Simulation summary

[r²SCAN] TaCu5 (P-62m): volume = 12.6 Å³/atom